Calculated properties

cubic KCl(100) deposited on cubic SrSe(100) by r²SCAN+rVV10 with HSE06 band edges → VBO (KCl relative to SrSe) -3.27 eV, CBO (KCl relative to SrSe) 0.380 eV
orthorhombic SrZrO₃(101) deposited on cubic Si(100) by r²SCAN+rVV10 with HSE06 band edges → VBO (SrZrO₃ relative to Si) -3.43 eV, CBO (SrZrO₃ relative to Si) 0.760 eV
InAs–In₀.₂₅Al₀.₇₅As₀.₃₁₂₅Sb₀.₆₈₇₅ heterointerface (substrate: In₀.₇₅Al₀.₂₅As(001)) by HSE06 + spin-orbit coupling → CBO (In₀.₂₅Al₀.₇₅As₀.₃₁₂₅Sb₀.₆₈₇₅ relative to InAs) 1.26 eV, VBO (InAs relative to In₀.₂₅Al₀.₇₅As₀.₃₁₂₅Sb₀.₆₈₇₅) -0.217 eV, computed E_g(InAs) 0.316 eV, computed E_g(In₀.₂₅Al₀.₇₅As₀.₃₁₂₅Sb₀.₆₈₇₅) 1.36 eV
B₂Ni₃Ta₃ [P-62m, hexagonal] by a learned potential, on a structure that the potential relaxed and DFT didn't → volume after relaxation with a machine-learning interatomic potential instead of DFT 11.96 Å^3/atom, MLIP formation energy (MLIP-relaxed structure, no DFT relaxation) -0.434 eV/atom, MLIP energy above competing phases (MLIP-relaxed structure, no DFT relaxation) 168 meV per atom
cubic BeSe(110)/tetragonal ZrO₂(100) by r²SCAN+rVV10 → work of separation W_sep 1.63 J/m2, shortest interatomic distance across the interface 1.60 angstrom, interfacial dipole energy 2.40 eV
trigonal ZrTe₂(0001)/monoclinic Nb₂Se₃(10-1) by r²SCAN+rVV10 → work of separation W_sep 0.342 J/m2, shortest interatomic distance across the interface 3.36 angstrom, work function difference (ZrTe₂ minus Nb₂Se₃) 0.176 eV
Fm-3m LiF(100) on Fd-3m ZnGa2O4(110) by r²SCAN+rVV10 with HSE06 band edges → VBO (LiF relative to ZnGa₂O₄) -2.15 eV, CBO (LiF relative to ZnGa₂O₄) 5.28 eV
TeZr₃ [Amm2, orthorhombic] by r²SCAN → modulus of rigidity 37 GPa, E 96 GPa
orthorhombic P₂O₅(100)/cubic AlSb(110) by r²SCAN+rVV10 → work of separation W_sep 0.0630 J/m2, shortest interatomic distance across the interface 2.04 angstrom, interfacial dipole energy -0.485 eV
Fm-3m Rh(111) on Fm-3m HfN(100) by r²SCAN+rVV10 → work of separation W_sep 3.97 J/m2, shortest interatomic distance across the interface 2.60 angstrom, work function difference (Rh minus HfN) 3.06 eV
Ho on InAs(001) by r²SCAN → interfacial energy -3.45 J/m2
H₂N₉Ta₅ [C2/m, monoclinic] by r²SCAN → V/N 11.7 Å^3/atom
hexagonal AlN(10-10)/rhombohedral MgTiO₃(10-14), lattice match 2 by r²SCAN+rVV10 → work of separation W_sep 1.83 J/m2, shortest interatomic distance across the interface 1.76 angstrom, interfacial dipole energy 0.182 eV
hexagonal CdBr₂(0001) [4H polytype] deposited on InSe(0001) (P6₃/mmc) by r²SCAN+rVV10 with HSE06 band edges → VBO (CdBr₂ relative to InSe) -2.20 eV, CBO (CdBr₂ relative to InSe) 0.565 eV
tetragonal In(001)/orthorhombic LaOS(111) by r²SCAN+rVV10 (remark: this method failed a lab check: work of separation) → work of separation W_sep 0.667 J/m2
monolayer ZrS₂ stacked on monolayer SiH by r²SCAN+rVV10 with HSE06 band edges (remark: unreliable, as it has next to no gap) → CBO (ZrS₂ relative to SiH) -2.39 eV
cubic NdCd(100)/cubic CdF₂(111), lattice match 3 by r²SCAN+rVV10 → shortest interatomic distance across the interface 2.23 angstrom, interfacial dipole energy -1.65 eV
cubic Al(100)/tetragonal HfO₂(001) by r²SCAN+rVV10 → shortest interatomic distance across the interface 1.82 angstrom, interfacial dipole energy 0.241 eV
cubic SrF₂(110)/cubic CdS(110) by r²SCAN+rVV10 → work of separation W_sep 0.727 J/m2, shortest interatomic distance across the interface 2.30 angstrom, interfacial dipole energy -1.64 eV
amorphous Al₀.₇Ti₀.₃ON₀.₄₃/GaN by dielectric-dependent PBE0 (remark: a learned potential made the glass) → computed band gap of the dielectric 4.45 eV
F-43m BN(100) on I4/mcm Ba3SiO5(001) by r²SCAN+rVV10 with HSE06 band edges → VBO (BN relative to Ba₃SiO₅) -1.41 eV, CBO (BN relative to Ba₃SiO₅) -0.552 eV
cubic NaBr(100)/cubic CsF(100), lattice match 2 by r²SCAN+rVV10 → work of separation W_sep 0.208 J/m2, shortest interatomic distance across the interface 2.20 angstrom, interfacial dipole energy 0.705 eV
cubic RbCl(100) with a monoclinic Ta₂Te₃(20-1) overlayer by r²SCAN+rVV10 with HSE06 band edges (remark: this method failed a lab check: a barrier's change between two metals on one substrate) → Schottky barrier Φ_n 3.95 eV, Schottky barrier Φ_p 2.35 eV
Hf4Ta2AlC5 [P63/mmc] by r²SCAN → theoretical density 12.16 g/cm^3, energy relative to competing phases 30 meV per atom, cohesive energy per atom 7.82 eV/atom, electronic DOS g(E_F) 0.26 per eV per atom